Simulation summary

PBE gives WN (space group P63mc, No. 186) a density of states within about 0.4 eV of the Fermi level of 0.654 states/eV per atom.

RPBE+D3 gives substitutional Si on the Sb site (Si_Sb) in K3SbSe4 (space group R3c, No. 161) (1/4 substitution) a net spin moment of the cell of 0.999 μB and a largest spin moment on one atom of 0.192 μB.

PBE gives TaNbN2 (space group Amm2, No. 38) (+3% biaxial strain in the (11-20) plane) a lattice constant a of 5.766 Å, a lattice constant b of 2.926 Å and a lattice constant c of 5.309 Å.

Tersoff (force field) gives the (11-20) surface of SiC (space group R-3m, No. 166) (t_film = 6.2 Å) a surface energy of 2.31 J/m². As measured, SiC (hexagonal, P63mc) has a mean surface energy of 3 J/m².

WC predicts that the (110) surface of InGaS3 (space group C2/m, No. 12) (t_film = 11.0 Å) (remark: doubtful: it includes the strain energy of another functional's geometry) has a surface energy of 0.63 J/m².

PBE+D3(BJ) predicts that a sheet of HfSe2 (space group P63/mmc) (2 layers) has a mean distance to the nearest neighbour of 2.688 Å, a height between the outermost atoms of 9.797 Å and a mean spacing of the layers of 6.431 Å.

r2SCAN+D3(BJ) predicts that a 2D sheet of SnGeSSe3 (space group Cm, No. 8) (4L) (remark: doubtful) has an ionization potential of 6.28 eV.

PBE+D3(BJ) predicts that a sheet of TiSnSe4 (space group P2/m) (1 layer) has a work function of 5.64 eV.

r2SCAN+rVV10 gives the (010) surface of PbSO3 (space group P21/m, No. 11) (t_film = 5.3 Å) an ionization potential of 6.40 eV.

GFN1-xTB (tight binding) gives GeCSi6 (space group Cm, No. 8) a density of states within about 0.4 eV of the Fermi level of 0.099 states/eV per atom and an energy of mixing from GeSi3 and CSi3 in the C2/m structure of -5.536 meV/atom.

revTPSS gives Mo2AlC MAX phase a density of states within about 0.4 eV of the Fermi level of 0.576 states/eV per atom.

optB86b-vdW predicts that LiGaTe2 (space group R3m, No. 160) (remark: doubtful: it includes the strain energy of another functional's geometry) has an energy of formation of -0.51 eV per atom.